{"compound": "Sc₂PtGa", "space_group": "Fm3̄m", "method": "PBE", "lowest Γ-point phonon frequency excluding acoustic modes (imaginary reported as negative) [cm-1]": 41.62}
{"compound": "AlB2-type ThNi₂", "system": "on the lattice of ThCu2", "method": "PBEsol", "lowest Γ-point phonon frequency excluding acoustic modes (imaginary reported as negative) [cm-1]": 84.00}
{"compound": "SmNiFeSn2", "space_group": "I-4m2", "method": "MACE-MPA-0 (machine-learned potential)", "lowest Γ-point phonon frequency excluding acoustic modes (imaginary reported as negative) [cm-1]": 33.29}
{"compound": "ordered AlP₀.₂₅As₀.₇₅", "space_group": "R3m", "method": "LDA", "lowest Γ-point phonon frequency excluding acoustic modes (imaginary reported as negative) [cm-1]": 60.04}
{"compound": "NiHf₂", "space_group": "Fm3̄m", "method": "MACE-MPA-0 (machine-learned potential)", "lowest Γ-point phonon frequency excluding acoustic modes (imaginary reported as negative) [cm-1]": 81.05}
{"compound": "ordered AlAs₀.₇₅Sb₀.₂₅", "space_group": "Pmm2", "method": "PBEsol", "lowest Γ-point phonon frequency excluding acoustic modes (imaginary reported as negative) [cm-1]": 64.22}
{"compound": "K₂SnF₄", "space_group": "I4/mmm", "method": "MACE-MPA-0 (machine-learned potential)", "lowest Γ-point phonon frequency excluding acoustic modes (imaginary reported as negative) [cm-1]": -159.7}
{"compound": "zinc blende cadmium sulfide", "system": "+1.5% biaxial strain in the (111) plane, other dimensions held", "method": "PBEsol", "lowest Γ-point phonon frequency excluding acoustic modes (imaginary reported as negative) [cm-1]": 221.2}
{"compound": "Sb2SSeTe", "space_group": "R3m", "system": "-2.25% biaxial strain in the (0001) plane, other dimensions held", "method": "PBE+D3(BJ)", "lowest Γ-point phonon frequency excluding acoustic modes (imaginary reported as negative) [cm-1]": 52.57}
{"compound": "ZrCoBi", "space_group": "F-43m", "system": "+1.5% uniaxial strain along [110], other dimensions held", "method": "PBEsol", "lowest Γ-point phonon frequency excluding acoustic modes (imaginary reported as negative) [cm-1]": 171.8, "relative permittivity εr (electronic contribution, averaged over directions)": 20.39, "isotropically averaged refractive index n(λ → ∞)": 4.516}
{"compound": "ZrSe2", "space_group": "P-3m1", "system": "+2% uniaxial strain along [1-100]", "method": "PBE+D3(BJ)", "lowest Γ-point phonon frequency excluding acoustic modes (imaginary reported as negative) [cm-1]": 99.91}
{"compound": "delta-yttrium dihydride", "method": "AM05", "lowest Γ-point phonon frequency excluding acoustic modes (imaginary reported as negative) [cm-1]": 937.9}
{"compound": "PtCoNi₂", "space_group": "R3m", "method": "PET-OMat-S (machine-learned potential)", "lowest Γ-point phonon frequency excluding acoustic modes (imaginary reported as negative) [cm-1]": 77.00}
{"compound": "TiSiO₄ (titanium orthosilicate)", "space_group": "Cmmm", "method": "PET-OMat-S (machine-learned potential)", "lowest Γ-point phonon frequency excluding acoustic modes (imaginary reported as negative) [cm-1]": 97.09}
{"compound": "ordered Sn₀.₁₂₅Si₀.₈₇₅", "space_group": "R3", "system": "on the lattice of GeSi7", "method": "PBE", "lowest Γ-point phonon frequency excluding acoustic modes (imaginary reported as negative) [cm-1]": 89.92}
{"compound": "GaAlPSb", "space_group": "Pmm2", "system": "-1% biaxial strain in the (010) plane", "method": "PBEsol", "lowest Γ-point phonon frequency excluding acoustic modes (imaginary reported as negative) [cm-1]": 69.06}
{"compound": "Ti₂PdCoSi₄", "space_group": "Pm", "method": "MACE-MPA-0 (machine-learned potential)", "lowest Γ-point phonon frequency excluding acoustic modes (imaginary reported as negative) [cm-1]": 112.3}
{"compound": "Heusler MnRh₂Ge", "space_group": "Fm3̄m", "method": "PET-OMat-S (machine-learned potential)", "lowest Γ-point phonon frequency excluding acoustic modes (imaginary reported as negative) [cm-1]": 148.8}
{"compound": "CsNbF6", "space_group": "R-3", "system": "-0.5% uniaxial strain along [0001]", "method": "PBEsol", "lowest Γ-point phonon frequency excluding acoustic modes (imaginary reported as negative) [cm-1]": 35.14, "relative permittivity εr (electronic contribution, averaged over directions)": 2.232, "isotropically averaged refractive index n(λ → ∞)": 1.494, "Δn (ne − no)": 0.024}
{"compound": "α-Ti", "space_group": "P63/mmc", "system": "-2.4% biaxial strain in the (0001) plane, other dimensions held", "method": "GFN1-xTB (tight binding)", "lowest Γ-point phonon frequency excluding acoustic modes (imaginary reported as negative) [cm-1]": 152.6}
{"compound": "zinc-blende GaAs", "space_group": "F-43m", "system": "+1% biaxial strain in the (001) plane", "method": "PBE", "lowest Γ-point phonon frequency excluding acoustic modes (imaginary reported as negative) [cm-1]": 252.0}
{"compound": "WMoSe4", "space_group": "P-6m2", "system": "+0.75% biaxial strain in the (0001) plane", "method": "PBE+D3(BJ)", "lowest Γ-point phonon frequency excluding acoustic modes (imaginary reported as negative) [cm-1]": 28.35}
{"compound": "WMoS4", "system": "sheet, +3% uniaxial strain in its plane, at right angles to a shortest lattice vector", "method": "LDA", "lowest Γ-point phonon frequency excluding acoustic modes (imaginary reported as negative) [cm-1]": 138.9}
{"compound": "B₂Al₂N₃P", "space_group": "Pmm2", "method": "LDA", "lowest Γ-point phonon frequency excluding acoustic modes (imaginary reported as negative) [cm-1]": 86.84}
{"compound": "wurtzite cadmium selenide", "space_group": "P6₃mc", "system": "on the lattice of CdS", "method": "Stillinger-Weber (force field)", "lowest Γ-point phonon frequency excluding acoustic modes (imaginary reported as negative) [cm-1]": 76.77}
{"compound": "SrCaTa₂O₆", "space_group": "P4/mmm", "method": "SevenNet-l3i5 (machine-learned potential)", "lowest Γ-point phonon frequency excluding acoustic modes (imaginary reported as negative) [cm-1]": -130.2}
{"compound": "ZrTiS₂Se₂", "space_group": "P3m1", "method": "MACE-MPA-0+D3(BJ) (machine-learned potential)", "lowest Γ-point phonon frequency excluding acoustic modes (imaginary reported as negative) [cm-1]": 30.08}
{"compound": "ZrPtS4", "space_group": "C2/m", "method": "PET-OMAD-S+D3(BJ) (machine-learned potential)", "lowest Γ-point phonon frequency excluding acoustic modes (imaginary reported as negative) [cm-1]": -98.29}
{"compound": "Ru₅Cu₂Al₇", "space_group": "P4/mmm", "method": "PET-OMat-S (machine-learned potential)", "lowest Γ-point phonon frequency excluding acoustic modes (imaginary reported as negative) [cm-1]": 59.15}
{"compound": "hexagonal indium nitride", "system": "+2.4% biaxial strain in the (0001) plane, other dimensions held", "method": "PBEsol", "lowest Γ-point phonon frequency excluding acoustic modes (imaginary reported as negative) [cm-1]": 81.46}
{"compound": "Mg₃S₂Se", "space_group": "P3̄m1", "system": "-1% biaxial strain in the (11-20) plane", "method": "LDA", "lowest Γ-point phonon frequency excluding acoustic modes (imaginary reported as negative) [cm-1]": 117.5, "relative permittivity εr (electronic contribution, averaged over directions)": 5.886}
{"compound": "Ni2Zn2SbAs", "space_group": "P4mm", "method": "PBEsol", "lowest Γ-point phonon frequency excluding acoustic modes (imaginary reported as negative) [cm-1]": 89.52}